Calculations on LiSb₃O₄Cl₂ (#38) with r²SCANh yield a total magnetic moment per atom of 0.00 Bohr magnetons per atom.
With r2SCAN meta-GGA, we obtain for a (211) slab of SnBeCu₂Se₄ (#82) (remark: may be polar) a surface energy per unit area of 0.50 J m-2.
Calculations on silicon monoselenide (SiSe) (#36) with the RPA on formation and cohesion (on r²SCAN's orbitals) yield a RPA cohesive energy of 3.77 eV per atom and a formation energy in the random phase approximation of -0.35 eV per atom.
With diffusion Monte Carlo on cohesion (with LDA's fixed nodes, against r²SCAN), we obtain for Sr2Mg(CO3)3 (P31c) a diffusion Monte Carlo correction to the cohesive energy of -0.10 eV per atom.
Calculations on Co₇Fe₃ (#12) with r2SCAN meta-GGA yield a total magnetic moment per atom of 2.20 Bohr magnetons per atom.
Calculations on a (110) slab of BaSiTe₃ (#2) with r²SCAN+rVV10 yield a surface energy per unit area of 0.27 J m-2.
Calculations on Ag2SnSeS2 (Cmc21) with r²SCAN+rVV10 yield a total magnetic moment per atom of 0.00 Bohr magnetons per atom.
Calculations on Fe₄Zr₄Ge₇ (#139) with r2SCAN meta-GGA yield a bulk modulus K of 135 GPa.